Q: What does r2SCAN meta-GGA give for Sr2YPtO6 (Fm-3m, #225)?
A: The 4d-projected local density of states at the Fermi level per eV per strontium atom is 0.070, the 4d-projected local density of states at the Fermi level per eV per yttrium atom is 0.023, the 5d-projected local density of states at the Fermi level per eV per platinum atom is 1.46 and the 2p-projected local density of states at the Fermi level per eV per oxygen atom is 0.35.

Q: What does r2SCAN meta-GGA give for CaRh2IrGa4 (R-3m, #166)?
A: The 3d-projected local density of states at the Fermi level per eV per calcium atom is 0.57, the 4d-projected local density of states at the Fermi level per eV per rhodium atom is 0.58, the 5d-projected local density of states at the Fermi level per eV per iridium atom is 0.30, the 4s-projected local density of states at the Fermi level per eV per gallium atom is 0.041 and the 4p-projected local density of states at the Fermi level per eV per gallium atom is 0.24.

Q: What does r2SCAN meta-GGA give for FeCo5 (C2/m, #12)?
A: The 3d-projected local density of states at the Fermi level per eV per iron atom is 0.56 and the 3d-projected local density of states at the Fermi level per eV per cobalt atom is 0.60.

Q: What does r2SCAN meta-GGA give for ErNiAl2 (Cmcm)?
A: The 5d-projected local density of states at the Fermi level per eV per erbium atom is 0.60, the 3d-projected local density of states at the Fermi level per eV per nickel atom is 0.25 and the 3p-projected local density of states at the Fermi level per eV per aluminum atom is 0.26.

Q: What does r2SCAN meta-GGA give for HfZr2Co2 (P4/mbm, #127)?
A: The 5d-projected local density of states at the Fermi level per eV per hafnium atom is 1.27, the 4d-projected local density of states at the Fermi level per eV per zirconium atom is 0.94 and the 3d-projected local density of states at the Fermi level per eV per cobalt atom is 0.71.

Task: estimate the r2SCAN meta-GGA result for La4Rh6O19 (I23).
Answer: 5d-projected local density of states at the Fermi level per eV per lanthanum atom 0.055, 4f-projected local density of states at the Fermi level per eV per lanthanum atom 0.020, 4d-projected local density of states at the Fermi level per eV per rhodium atom 0.77 and 2p-projected local density of states at the Fermi level per eV per oxygen atom 0.16

Q: What does r2SCAN meta-GGA give for Mn2FeAlC (P4/mmm, #123)?
A: The 3d-projected local density of states at the Fermi level per eV per manganese atom is 0.39, the 3d-projected local density of states at the Fermi level per eV per iron atom is 0.38, the 3p-projected local density of states at the Fermi level per eV per aluminum atom is 0.13 and the 2p-projected local density of states at the Fermi level per eV per carbon atom is 0.13.

Task: estimate the r2SCAN meta-GGA result for ZrMn5Al7 (Cm).
Answer: 4d-projected local density of states at the Fermi level per eV per zirconium atom 0.84, 3d-projected local density of states at the Fermi level per eV per manganese atom 0.83 and 3p-projected local density of states at the Fermi level per eV per aluminum atom 0.22

Q: What does r2SCAN+rVV10 give for CuIn2AsSe2 (I-4m2, #119)?
A: The 3d-projected local density of states at the Fermi level per eV per copper atom is 0.010, the 5s-projected local density of states at the Fermi level per eV per indium atom is 0.00, the 5p-projected local density of states at the Fermi level per eV per indium atom is 0.00, the 4s-projected local density of states at the Fermi level per eV per arsenic atom is 0.00, the 4p-projected local density of states at the Fermi level per eV per arsenic atom is 0.003 and the 4p-projected local density of states at the Fermi level per eV per selenium atom is 0.005.

Q: What does r2SCAN meta-GGA give for Ba3PaTi2O9 (P-3m1, #164)?
A: The 5d-projected local density of states at the Fermi level per eV per barium atom is 0.034, the 6d-projected local density of states at the Fermi level per eV per protactinium atom is 0.091, the 5f-projected local density of states at the Fermi level per eV per protactinium atom is 0.26, the 3d-projected local density of states at the Fermi level per eV per titanium atom is 1.44 and the 2p-projected local density of states at the Fermi level per eV per oxygen atom is 0.019.

Task: estimate the r2SCAN meta-GGA result for YNiSb (P63/mmc, #194).
Answer: 4d-projected local density of states at the Fermi level per eV per yttrium atom 0.75, 3d-projected local density of states at the Fermi level per eV per nickel atom 0.20, 5s-projected local density of states at the Fermi level per eV per antimony atom 0.002 and 5p-projected local density of states at the Fermi level per eV per antimony atom 0.11

Q: What does r2SCAN+rVV10 give for UTe4Cl6 (C2/m, #12)?
A: The 6d-projected local density of states at the Fermi level per eV per uranium atom is 0.004, the 5f-projected local density of states at the Fermi level per eV per uranium atom is 3.33, the 5s-projected local density of states at the Fermi level per eV per tellurium atom is 0.002, the 5p-projected local density of states at the Fermi level per eV per tellurium atom is 0.37 and the 3p-projected local density of states at the Fermi level per eV per chlorine atom is 0.060.

Task: estimate the r2SCAN meta-GGA result for Pt2RhGe (P4/mmm, #123).
Answer: 5d-projected local density of states at the Fermi level per eV per platinum atom 0.62, 4d-projected local density of states at the Fermi level per eV per rhodium atom 1.00, 4s-projected local density of states at the Fermi level per eV per germanium atom 0.003 and 4p-projected local density of states at the Fermi level per eV per germanium atom 0.018

Q: What does r2SCAN meta-GGA give for MgRuAl (I4mm, #107)?
A: The 4d-projected local density of states at the Fermi level per eV per ruthenium atom is 0.50 and the 3p-projected local density of states at the Fermi level per eV per aluminum atom is 0.34.

Q: What does r2SCAN meta-GGA give for Hf3Ga (Cmcm, #63)?
A: The 5d-projected local density of states at the Fermi level per eV per hafnium atom is 1.00, the 4s-projected local density of states at the Fermi level per eV per gallium atom is 0.031 and the 4p-projected local density of states at the Fermi level per eV per gallium atom is 0.44.

Q: What does r2SCAN meta-GGA give for MoNiPt6 (C2/m, #12)?
A: The 4d-projected local density of states at the Fermi level per eV per molybdenum atom is 0.99, the 3d-projected local density of states at the Fermi level per eV per nickel atom is 1.03 and the 5d-projected local density of states at the Fermi level per eV per platinum atom is 0.63.